Q: What does r²SCAN give for antiperovskite MgCCo3 (spins ferromagnetic)?
A: The net magnetic moment μ is 0.7 μB/atom.

Task: estimate the optB88-vdW result for OsMg2H6 in Fm-3m (+2% biaxial strain in the (111) plane).
Answer: elastic strain energy 3.297 meV/atom and average of the two in-plane principal stresses (tension taken as positive) 3.144 GPa

Q: What does PBE+D4 give for Hg2CdTe3 in C2 (-0.75% uniaxial strain along [100]) (remark: doubtful)?
A: The electron effective mass m* is 0.36 m_e.

In experiments on RuS2 (Pa-3), the band gap is 1.25 eV (pyrite, n-type).
Q: What does B3LYP give for laurite (ruthenium disulfide) (started as P1)?
A: The theoretical band gap is 2.2 eV.